Computed values

formula	space group	case	theory	result
tetragonal La2O2Ta2TiZn	P-4m2	-	r2SCAN	E_form -0.73 eV/atom
triclinic C6H8F4Hg2N2	P-1	-	rVV10	bulk modulus B_0 28 GPa
cubic GeO4Sc2	Fd-3m	-	PBEsol	calculated minimum direct energy gap 2.470 eV
K2NiF4-type Ca2SiO4	I4/mmm	-	PBEsol	elastic constant C33 313.2 GPa; elastic constant C44 105.5 GPa; Poisson's ratio ν_H in the Hill approximation 0.235; aggregate compressional wave velocity V_P 8.945 km/s; transverse wave speed c_T in a polycrystalline solid 5.263 km/s; θ_D^el 791.7 K
D022 NbPd3	-	(001) plane strained biaxially by +2.4%	r2SCAN	strain perpendicular to the (001) plane -2.630 %
tetragonal AlClH4Na2O4	P4/nmm	-	PBEsol	E_form -1.74 eV/atom
hexagonal uranium iron boride UFe3B2	P6/mmm	+4.5% biaxial strain in (0001), no Poisson relaxation	r2SCAN	calculated band gap E_g 0.00 eV
orthorhombic aluminum telluride Al2Te3	Imm2	-	r2SCAN	θ_D^el 200.6 K